DFT results

HISS gives monoclinic LuGaSe<sub>2</sub> in Pm, No. 6 a calculated E<sub>g</sub> of 0.80 eV.
r2SCAN-L predicts that hexagonal ScCuSn in P6<sub>3</sub>mc, No. 186 has a cell volume per atom of 19.2 Å³/atom.
SG4 gives tetragonal ZrTaSi in I4/mmm, No. 139 (+4.5% shear, axes [001] and [100]) a calculated E<sub>g</sub> of 0.00 eV.
r2SCAN+D4 gives rhombohedral LiGaTe<sub>2</sub> in R-3m, No. 166 a N(E) within ~0.2 eV of E<sub>F</sub> of 0.286 states/eV per atom and a mean magnitude of the group velocity on the Fermi surface of 4.220 10⁵ m/s.
r2SCAN+D4 predicts that tetragonal Cs<sub>2</sub>AlGaF<sub>8</sub> in I4/mmm, No. 139 has a static relative permittivity of 6.9.
SevenNet-0 (machine-learned potential) gives rhombohedral Pb<sub>3</sub>Sn<sub>2</sub>S<sub>3</sub>Se<sub>2</sub> in R3m, No. 160 (at 1 GPa) (remark: without LO-TO splitting) a highest-frequency Γ mode without LO–TO splitting of 219 cm⁻¹.
HLE16 gives Cd4Al3GaAs4O4 in P1 (on the lattice of Mg4Al3GaAs4O4) a direction-averaged optical dielectric constant of 6.570 and a n<sub>avg</sub> (long-wavelength limit, mean over directions) of 2.563.
HSE06 hybrid DFT gives AgGa in P-6m2 a calculated E<sub>g</sub> of 0.00 eV.